{"formula": "CuMgMnPtSe4", "sg": "P-4m2", "xc": "r²SCAN", "ΔE_f [eV atom⁻¹]": -0.69}